DFT results

We ran HSE06 on CoPt2Cu (No. 123) and found that its theoretical Eg is 0.00 eV.
We ran HSE06 on Cs2TlSb (No. 44) and found that its theoretical direct gap Eg^dir is 0.89 eV, its theoretical band gap including spin-orbit coupling is 0.30 eV and its theoretical minimum direct band gap with spin-orbit coupling is 0.61 eV.
When La4Pt3Cu (No. 25) is calculated with r2SCAN, the wavelength of the dip in R(λ) is 500 nm and the reflectivity at the dip is 40 %.
We ran r2SCAN on CaCu5-type LaNi5 (P6/mmm) and found that its smallest nickel–nickel separation d_min is 2.43 Å and its closest La–Ni contact distance is 2.86 Å.